DFT results

## V2P3 [Cmcm]
r²SCAN+rVV10 results
max. atomic moment: 0.83 Bohr magnetons
magnetisation μ_0M: 0.00 T
spin polarization ratio at the Fermi energy (absolute value): 0.00 %
energy of the lowest non-ferromagnetic order relative to the ferromagnetic state: -16.8 meV per magnetic atom

## Fe2GeO5 [Pbam, orthorhombic]
r²SCAN+U results
max. atomic moment: 3.99 Bohr magnetons
magnetisation μ_0M: 0.00 T
energy of the lowest non-ferromagnetic order relative to the ferromagnetic state: -207 meV per magnetic atom

## VPdSi [Pnma]
DFT (PBEsol) results
max. atomic moment: 0.80 Bohr magnetons
magnetisation μ_0M: 0.00 T
spin polarization ratio at the Fermi energy (absolute value): 0.00 %
energy of the lowest non-ferromagnetic order relative to the ferromagnetic state: -7 meV per magnetic atom

## Tc2Nb4O15 [P-1, triclinic]
r2SCAN meta-GGA results
max. atomic moment: 1.35 Bohr magnetons
magnetisation μ_0M: 0.00 T
energy of the lowest non-ferromagnetic order relative to the ferromagnetic state: -132 meV per magnetic atom

## Al3Fe6Mn [P2_1/m, monoclinic]
r2SCAN meta-GGA results
max. atomic moment: 3.26 Bohr magnetons
magnetisation μ_0M: 1.65 T
spin polarization ratio at the Fermi energy (absolute value): 21 %
energy of the lowest non-ferromagnetic order relative to the ferromagnetic state: 26 meV per magnetic atom

## CuPd3Ni2 [P4/mmm, tetragonal]
r2SCAN meta-GGA results
remark: the magnetic order is undecided
max. atomic moment: 1.00 Bohr magnetons
magnetisation μ_0M: 0.39 T
spin polarization ratio at the Fermi energy (absolute value): 73 %
energy of the lowest non-ferromagnetic order relative to the ferromagnetic state: 1 meV per magnetic atom

## manganese orthotitanate [Imma, orthorhombic]
r²SCAN+U results
max. atomic moment: 4.15 Bohr magnetons
magnetisation μ_0M: 0.00 T
energy of the lowest non-ferromagnetic order relative to the ferromagnetic state: -43 meV per magnetic atom
experiment: Mn2TiO4 (spinel, Fd-3m): saturation moment per atom = 0.0643 μB; Mn2TiO4 (α, P4122): ordered moment = 4.9 μB (for Mn, Mn I site, neutron diffraction)

## Fe2BaGeSe6 [P-1, triclinic]
r2SCAN meta-GGA results
max. atomic moment: 3.22 Bohr magnetons
magnetisation μ_0M: 0.00 T
energy of the lowest non-ferromagnetic order relative to the ferromagnetic state: -187 meV per magnetic atom

## BaZrNbSe5 [P1]
r2SCAN meta-GGA results
max. atomic moment: 0.80 Bohr magnetons
magnetisation μ_0M: 0.00 T
spin polarization ratio at the Fermi energy (absolute value): 0.00 %

## La2CoTiS5 [P21/m]
r²SCAN+rVV10 results
max. atomic moment: 1.75 Bohr magnetons
magnetisation μ_0M: 0.00 T

## Bi5MnLaCa3 [P4/nmm, tetragonal]
r2SCAN meta-GGA results
max. atomic moment: 4.23 Bohr magnetons
magnetisation μ_0M: 0.00 T
spin polarization ratio at the Fermi energy (absolute value): 0.00 %
energy of the lowest non-ferromagnetic order relative to the ferromagnetic state: -103 meV per magnetic atom

## V2OCl4 [C2/m, monoclinic]
HSE06+D3 results
max. atomic moment: 1.40 Bohr magnetons
magnetisation μ_0M: 0.00 T
energy of the lowest non-ferromagnetic order relative to the ferromagnetic state: -7 meV per magnetic atom

## V2FeS4 [C2/m, monoclinic]
r2SCAN meta-GGA results
max. atomic moment: 3.34 Bohr magnetons
magnetisation μ_0M: 0.00 T
spin polarization ratio at the Fermi energy (absolute value): 100 %
energy of the lowest non-ferromagnetic order relative to the ferromagnetic state: -53 meV per magnetic atom

## Rb2MnCl4 [I4/mmm]
r²SCAN+U+rVV10 results
max. atomic moment: 4.45 Bohr magnetons
magnetisation μ_0M: 0.00 T
energy of the lowest non-ferromagnetic order relative to the ferromagnetic state: -33 meV per magnetic atom
experiment: ordered moment = 4.4 μB (tetragonal, for Mn, 4.2 K)

## NiCu3O4 [P-1, triclinic]
r²SCAN+U results
max. atomic moment: 1.65 Bohr magnetons
magnetisation μ_0M: 0.00 T
energy of the lowest non-ferromagnetic order relative to the ferromagnetic state: -52 meV per magnetic atom

## Au2IrO3 [Pmn21]
r2SCAN meta-GGA results
remark: the magnetic order is undecided
max. atomic moment: 0.22 Bohr magnetons
magnetisation μ_0M: 0.01 T
spin polarization ratio at the Fermi energy (absolute value): 3 %
energy of the lowest non-ferromagnetic order relative to the ferromagnetic state: 0.0 meV per magnetic atom

## Zr12Co4C11N [Pmmm]
DFT (PBEsol) results
max. atomic moment: 1.02 Bohr magnetons
magnetisation μ_0M: 0.00 T
spin polarization ratio at the Fermi energy (absolute value): 0.00 %
energy of the lowest non-ferromagnetic order relative to the ferromagnetic state: -19 meV per magnetic atom

## CrMgCuTe3 [P3m1, trigonal]
r²SCAN+rVV10 results
remark: the magnetic order is undecided
max. atomic moment: 3.53 Bohr magnetons
magnetisation μ_0M: 0.25 T
spin polarization ratio at the Fermi energy (absolute value): 60 %
energy of the lowest non-ferromagnetic order relative to the ferromagnetic state: 0.0 meV per magnetic atom

## MnGeS3 [I-42d, tetragonal]
r²SCAN+rVV10 results
max. atomic moment: 4.12 Bohr magnetons
magnetisation μ_0M: 0.00 T
energy of the lowest non-ferromagnetic order relative to the ferromagnetic state: -113 meV per magnetic atom

## PtPd6Fe [Fm-3m, cubic]
r2SCAN meta-GGA results
max. atomic moment: 3.63 Bohr magnetons
magnetisation μ_0M: 0.59 T
spin polarization ratio at the Fermi energy (absolute value): 67 %
energy of the lowest non-ferromagnetic order relative to the ferromagnetic state: 49 meV per magnetic atom

## Co2W5Ti3 [P4/mmm, tetragonal]
r2SCAN meta-GGA results
remark: the magnetic order is undecided
max. atomic moment: 1.41 Bohr magnetons
magnetisation μ_0M: 0.00 T
spin polarization ratio at the Fermi energy (absolute value): 0.00 %
energy of the lowest non-ferromagnetic order relative to the ferromagnetic state: -1 meV per magnetic atom

## Mn7C [C2/m, monoclinic]
r2SCAN meta-GGA results
max. atomic moment: 3.83 Bohr magnetons
magnetisation μ_0M: 0.00 T
spin polarization ratio at the Fermi energy (absolute value): 0.00 %
energy of the lowest non-ferromagnetic order relative to the ferromagnetic state: -149 meV per magnetic atom

## BiCa2SrN3 [C2/m, monoclinic]
r2SCAN meta-GGA results
max. atomic moment: 0.22 Bohr magnetons
magnetisation μ_0M: 0.00 T
spin polarization ratio at the Fermi energy (absolute value): 0.00 %
energy of the lowest non-ferromagnetic order relative to the ferromagnetic state: -27 meV per magnetic atom

## Mn2Y2Te5 [P6_3/mmc, hexagonal]
r²SCAN+rVV10 results
max. atomic moment: 4.24 Bohr magnetons
magnetisation μ_0M: 0.00 T
energy of the lowest non-ferromagnetic order relative to the ferromagnetic state: -272 meV per magnetic atom

## La20Mn8AgC12Sb7 [Fm-3m]
r2SCAN meta-GGA results
remark: the magnetic order is undecided
max. atomic moment: 2.11 Bohr magnetons
magnetisation μ_0M: 0.00 T
spin polarization ratio at the Fermi energy (absolute value): 0.00 %
energy of the lowest non-ferromagnetic order relative to the ferromagnetic state: -4 meV per magnetic atom

## Cu2Ni6Co2H5 [P-3m1, trigonal]
DFT (PBEsol) results
remark: the magnetic order is undecided
max. atomic moment: 1.70 Bohr magnetons
magnetisation μ_0M: 0.00 T
spin polarization ratio at the Fermi energy (absolute value): 0.00 %
energy of the lowest non-ferromagnetic order relative to the ferromagnetic state: -3 meV per magnetic atom

## VSc6Cu5O13 [Pmm2, orthorhombic]
r²SCAN+U results
remark: the magnetic order is undecided
max. atomic moment: 1.51 Bohr magnetons
magnetisation μ_0M: 0.07 T
spin polarization ratio at the Fermi energy (absolute value): 100 %
energy of the lowest non-ferromagnetic order relative to the ferromagnetic state: 1 meV per magnetic atom

## ScFeSe3 [Fmm2, orthorhombic]
r²SCAN+rVV10 results
max. atomic moment: 3.34 Bohr magnetons
magnetisation μ_0M: 0.00 T

## Ni4CoGeO8 [F-43m]
r²SCAN+U results
max. atomic moment: 2.91 Bohr magnetons
magnetisation μ_0M: 0.25 T
energy of the lowest non-ferromagnetic order relative to the ferromagnetic state: -157 meV per magnetic atom

## MoNi2O6 [P-31m, trigonal]
r²SCAN+U results
max. atomic moment: 1.20 Bohr magnetons
magnetisation μ_0M: 0.27 T
spin polarization ratio at the Fermi energy (absolute value): 100 %
energy of the lowest non-ferromagnetic order relative to the ferromagnetic state: 12 meV per magnetic atom

## Mn2KAsTe [I4mm, tetragonal]
r²SCAN+rVV10 results
max. atomic moment: 4.02 Bohr magnetons
magnetisation μ_0M: 0.00 T
energy of the lowest non-ferromagnetic order relative to the ferromagnetic state: -398 meV per magnetic atom

## Co4LuGe2 [P4_2/mnm, tetragonal]
r2SCAN meta-GGA results
max. atomic moment: 1.65 Bohr magnetons
magnetisation μ_0M: 0.73 T
spin polarization ratio at the Fermi energy (absolute value): 40 %
energy of the lowest non-ferromagnetic order relative to the ferromagnetic state: 59 meV per magnetic atom